RPBE predicts that diffusion of the pair of substitutional Ni and a vacancy on Cu sites along the (112)[1-10] symmetric tilt grain boundary in θ-CuAl2 (remark: not checked against measurements) has an energy change on moving the defect from bulk CuAl2 to the boundary (negative if energetically favourable) of -0.90 eV.
DFT-PBEsol predicts that diffusion of the interstitial O along the coincidence interface of Al-terminated θ-CuAl2(001) with N-terminated WC-type TaN(0001) (coincidence-site match of 3:15 surface cells, θ = 15°, TaN strain 0.1%, -3.7%) (remark: the same calculation in r2SCAN missed its lab check; an idealized interface) has an energy change on moving the defect from bulk CuAl2 to the boundary (negative if energetically favourable) of -0.83 eV.